Computed values

| Crystal | Symmetry | System | Theory | Remark | Result |
|---|---|---|---|---|---|
| BaMnP₂O₇ | P1̄ | - | HSE06 | doubtful: two programs disagree under PBEsol | lattice parameter b 7.350 Å |
| KAuC2 | P4/mmm | (110) surface, 12.0 Å film | PBEsol | - | surface energy γ 0.15 J m⁻² |
| FePd₃ | R3̄m | (112̄0) slab, 8.2 Å slab | PBEsol | - | work function φ 4.73 eV |
| MnGaSi | I4/mmm | - | PBEsol | - | volume per atom 13.2 A^3/atom |
| HfNiCuIn | F4̄3m | Ti-for-Hf substitution (Ti_Hf), on 1 of 8 sublattice sites | r2SCAN | - | cell parameter a 6.261 Å; ⟨dNN⟩ (dopant site, 8-fold coordination) 2.660 Å; change in average atomic volume -0.880 % |
| Hg2SeS | Cm | - | Stillinger-Weber (force field) | - | transverse acoustic velocity vT in polycrystalline form 1.631 km/s; Debye temperature derived from elastic moduli 182.7 K |
| Nb₃W₃PtAl | R3 | - | PET-OMat-S (machine-learned potential) | - | Hill shear modulus 91.16 GPa; VRH-averaged elastic modulus E 239.1 GPa; highest zone-center phonon frequency of the computed cell 307.3 cm^-1; mixing enthalpy with respect to Pm3̄ W₆PtAl and Pm3̄ Nb₆PtAl -1.231 meV atom⁻¹; Poisson's ratio from the Hill-averaged bulk and shear moduli 0.311; polycrystalline longitudinal sound velocity 5.044 km/s |
| Ni₃Cu₂Al | P3̄m1 | (0001) slab, 18.5 Å slab | BEEF-vdW | - | density of states N(E) averaged over approximately EF ± 0.2 eV 0.822 states/eV per atom |
| MgCd2STe2 | Imm2 | (010) surface, 19.9 Å film | optB86b-vdW | - | CBM depth below vacuum 4.33 eV |
| HfTa₂WSi₂ | Fmm2 | Al-for-Si substitution (Al_Si), on 1 of 12 sublattice sites | HSE06 | - | energy of substitution 1.11 eV |
| Tl5Te2Br | I4/mcm | neutral Br vacancy, 32-atom cell, from the pure elements | r2SCAN+rVV10 | - | defect formation enthalpy ΔHf 3.07 eV |
| TiNb7Al4C4 | P3m1 | - | r2SCAN | - | cell parameter a 3.095 Å; lattice parameter c 27.91 Å |
| Y₃PdZn₂ | P4/mmm | (110) slab, 7.5 Å slab | optB88-vdW | doubtful: it includes the strain energy of another functional's geometry | surface energy γ 1.24 J m⁻² |
| WMoSSe₃ | P2₁/m | freestanding sheet, 4-layer | rVV10 | - | directional harmonic mean hole mass ⟨1/mh*⟩⁻¹ 0.846 m_e |
| AuCu₁₄Al | Amm2 | neutral Cu vacancy (V_Cu) (site 2 of 7), 48-atom supercell | r2SCAN+SOC | - | density of states N(E) averaged over approximately EF ± 0.4 eV 0.302 states/eV per atom |
| ScZn₂BiO₆ | R3 | neutral Sc vacancy (V_Sc), relative to the pure elements, supercell of 40 atoms | SevenNet-l3i5 (machine-learned potential) | - | defect formation enthalpy ΔHf 12.18 eV |
| Y₈Al | I4/mmm | (101) slab, 8.7 Å slab | PET-OMat-S (machine-learned potential) | - | surface energy γ 0.90 J m⁻² |
| α′-Ag₃In | - | Pt-for-In substitution (Pt_In), on 1 of 8 sublattice sites | PBEsol | doubtful | energy of substitution 0.14 eV |
| InGa₅AlSb₇ | Cm | neutral Ga vacancy (V_Ga) (site 5 of 5), 42-atom supercell | r2SCAN | doubtful | net spin magnetic moment per cell 0.947 μ_B |
| TiCr2Te5S | Cm | - | PET-OMat-S (machine-learned potential) | doubtful: it includes the strain energy of another functional's geometry | mixing enthalpy with respect to C2/m TiCr₂Te₆ and C2/m TiCr₂S₆ -11.43 meV atom⁻¹ |
| LaRh₂NiGa₄ | R3̄m | (101̄0) slab, 6.0 Å slab | HSE06 | - | calculated energy band gap 0.00 eV |
| Sr₂TaN₃ | C2/c | P-for-N substitution (P_N) (site 1 of 4), on 1 of 12 sublattice sites | HSE06 | - | calculated maximum gap around the Fermi energy 3.013 eV; calculated E_gap (HOMO-LUMO) 3.013 eV |
| MoCoSi | F4̄3m | (110) slab, 3.9 Å slab | PBEsol | - | work function φ 4.70 eV |
| YBiO2F2 | P-4m2 | neutral Y vacancy, 24-atom cell | r2SCAN | - | average outward relaxation of the first-neighbor shell around the defect 0.281 Å; largest atomic shift in the host crystal 0.500 Å |